First-principles data

| Crystal | Space group | System | Theory | Remark | Isotropic hyperfine coupling A_iso of the ⁷³Ge nucleus [MHz] | b(⁷³Ge) (hyperfine tensor with A∥ = a + 2b) [MHz] |
|---|---|---|---|---|---|---|
| rutile GeO2 | P42/mnm | Pd on Ge's site, charge -1, spin 1/2, about C2h symmetry, nucleus: Ge with 6 O at 1.87 to 1.92 Å, 3.42 Å from the atom with the most spin, mean of 2 alike | HSE | the isotropic part lacks core polarization | -1.42 | -0.08 |
| zinc-blende SiGe | - | Co replacing Si, an ordered alloy, charge 0, spin 1/2, about C3v symmetry, nucleus: Ge with 4 Si at 2.39 to 2.40 Å, 6.05 Å from the atom with the most spin, mean of 3 alike | PBEsol on HSE06 geometries | another electronic state than HSE06's; may be spin-contaminated; the isotropic part lacks core polarization | -7.10 | -1.10 |
| α-Ge | - | C-N pair (C(Ge)–N(Ge)), at the measured lattice, charge -2, spin 1/2, about C1 symmetry, nucleus: Ge with 3 Ge at 2.49 to 2.54 Å, 3.22 Å from the atom with the most spin | DD-PBE0 on HSE06 geometries | probably depends on the cell's size; rough, as it's sensitive to the k-mesh; the isotropic part lacks core polarization | -120 | -4.39 |